Mg<sub>2</sub>PdIn (F-43m, cubic)
functional: r2SCAN+SOC
density of states N(E) averaged over approximately E<sub>F</sub> ± 0.2 eV: 0.236 states/eV per atom
average electron speed at the Fermi level: 11.45 10⁵ m/s

Ti4CrN5 (R-3m)
functional: r²SCAN
density of states N(E) averaged over approximately E<sub>F</sub> ± 0.2 eV: 0.395 states/eV per atom
spin polarisation near the Fermi level: -9.23 %
maximum local spin moment: 2.572 Bohr magnetons

ReMoO<sub>6</sub> (Pmm2, orthorhombic)
functional: WC
density of states N(E) averaged over approximately E<sub>F</sub> ± 0.2 eV: 0.160 states/eV per atom

Mn4N (Pm-3m)
functional: WC
remark: doubtful
density of states N(E) averaged over approximately E<sub>F</sub> ± 0.2 eV: 0.952 states/eV per atom
spin polarisation near the Fermi level: 59.62 %
maximum local spin moment: 2.775 Bohr magnetons
experiment: ordered moment 0.9 μB (perovskite type, for Mn, Mn(f) site, antiparallel to Mn(e))

WTe2, sheet, +2% uniaxial strain in its plane, at right angles to a shortest lattice vector
functional: GGA-PBE
density of states N(E) averaged over approximately E<sub>F</sub> ± 0.2 eV: 0.201 states/eV per atom

face-centered cubic Nb
functional: GGA-PBEsol
density of states N(E) averaged over approximately E<sub>F</sub> ± 0.2 eV: 1.462 states/eV per atom
average electron speed at the Fermi level: 5.264 10⁵ m/s

LiBe<sub>2</sub>SiGe (P4/nmm, tetragonal), under biaxial strain of -1% in the (001) plane
functional: r²SCAN
remark: doubtful
density of states N(E) averaged over approximately E<sub>F</sub> ± 0.2 eV: 0.198 states/eV per atom

HfSnSe<sub>4</sub> (P4/mmm, tetragonal), 1 GPa
functional: DFT-LDA
density of states N(E) averaged over approximately E<sub>F</sub> ± 0.2 eV: 0.587 states/eV per atom

Hf<sub>3</sub>ZrC<sub>4</sub> (R-3m, rhombohedral), uniaxially strained by -2.25% along [0001], zero transverse strain
functional: GGA-PBEsol
density of states N(E) averaged over approximately E<sub>F</sub> ± 0.2 eV: 0.141 states/eV per atom

A15 Ti<sub>3</sub>Pt, [111] axis strained uniaxially by +3%
functional: r²SCAN
density of states N(E) averaged over approximately E<sub>F</sub> ± 0.2 eV: 1.153 states/eV per atom

TiW3 (Cmmm)
functional: revTPSS
density of states N(E) averaged over approximately E<sub>F</sub> ± 0.2 eV: 0.752 states/eV per atom
average electron speed at the Fermi level: 4.790 10⁵ m/s

ZrSi<sub>3</sub>C<sub>2</sub>Ge<sub>2</sub> (Pm, monoclinic)
functional: GGA-PBE
density of states N(E) averaged over approximately E<sub>F</sub> ± 0.2 eV: 0.124 states/eV per atom

LaTiO<sub>2</sub>Se (P4/mmm, tetragonal), fixed LaTiO<sub>2</sub>S cell
functional: DFT-LDA
density of states N(E) averaged over approximately E<sub>F</sub> ± 0.2 eV: 0.374 states/eV per atom

Si5C3Ge2 (I-4m2), -1.5% biaxial strain in the (001) plane
functional: GFN1-xTB (tight binding)
density of states N(E) averaged over approximately E<sub>F</sub> ± 0.2 eV: 0.145 states/eV per atom

CrAs (P6<sub>3</sub>/mmc, hexagonal)
functional: r²SCAN
density of states N(E) averaged over approximately E<sub>F</sub> ± 0.2 eV: 0.407 states/eV per atom
average electron speed at the Fermi level: 4.040 10⁵ m/s
spin polarisation near the Fermi level: 87.67 %
maximum local spin moment: 3.251 Bohr magnetons
experiment: CrAs (phase not stated): ordered moment 1.7 μB (for Cr, helimagnetic, ambient pressure, neutron diffraction)

B2 TiRu (Pm-3m, cubic), +1.6% (110) biaxial strain, out-of-plane dimension fixed
functional: r²SCAN
density of states N(E) averaged over approximately E<sub>F</sub> ± 0.2 eV: 0.240 states/eV per atom
average electron speed at the Fermi level: 6.422 10⁵ m/s
total energy per atom referenced to zero strain: 11.62 meV/atom
mean in-plane normal stress in the tension-positive convention: 7.777 GPa

FeCo<sub>2</sub>Ni (P-6m2, hexagonal)
functional: GGA-PBEsol
density of states N(E) averaged over approximately E<sub>F</sub> ± 0.2 eV: 1.166 states/eV per atom
average electron speed at the Fermi level: 2.468 10⁵ m/s
spin polarisation near the Fermi level: -52.01 %
maximum local spin moment: 2.137 Bohr magnetons
free-carrier plasma energy averaged over all directions: 5.451 eV
ħω_p,ab: 5.659 eV

AuCu<sub>2</sub> (P-3m1, trigonal), uniaxially strained by -3% along [0001], zero transverse strain
functional: PW91+SOC
density of states N(E) averaged over approximately E<sub>F</sub> ± 0.2 eV: 0.281 states/eV per atom
average electron speed at the Fermi level: 10.53 10⁵ m/s

alpha-Sn, 6 GPa
functional: RPBE
density of states N(E) averaged over approximately E<sub>F</sub> ± 0.2 eV: 0.032 states/eV per atom

FeCdIn<sub>8</sub> (C222, orthorhombic), strained +5.4% in shear between [010] and [100]
functional: GGA-PBEsol
density of states N(E) averaged over approximately E<sub>F</sub> ± 0.2 eV: 0.576 states/eV per atom
spin polarisation near the Fermi level: -29.92 %
maximum local spin moment: 1.761 Bohr magnetons
total energy per atom referenced to zero strain: 2.755 meV/atom
shear stress component: 0.568 GPa

AlB3N2Sb2 (Pmm2)
functional: rVV10
density of states N(E) averaged over approximately E<sub>F</sub> ± 0.2 eV: 0.317 states/eV per atom

PbZnTe2 (I4/mcm)
functional: GGA-PBE
density of states N(E) averaged over approximately E<sub>F</sub> ± 0.2 eV: 0.526 states/eV per atom

beta-H<sub>2</sub>CoO<sub>2</sub>, under biaxial strain of +0.8% in the (0001) plane
functional: optB88-vdW
remark: doubtful: the average over energy may be far from the value at the Fermi level itself, and can even change the other way
density of states N(E) averaged over approximately E<sub>F</sub> ± 0.2 eV: 1.017 states/eV per atom

W (Im-3m)
functional: r²SCAN
density of states N(E) averaged over approximately E<sub>F</sub> ± 0.2 eV: 0.403 states/eV per atom
average electron speed at the Fermi level: 8.714 10⁵ m/s
polycrystalline shear modulus in the Voigt-Reuss-Hill approximation: 159.6 GPa
Young's modulus (Voigt–Reuss–Hill average): 412.6 GPa
elastic modulus C<sub>11</sub>: 572.3 GPa
elastic modulus C<sub>12</sub>: 209.9 GPa
experiment: shear modulus 160.6 GPa (293 K), Young's modulus 390 GPa (fiber), C11 501 GPa (cubic, single crystal, 293 K), C12 203 GPa (cubic, single crystal, 298 K)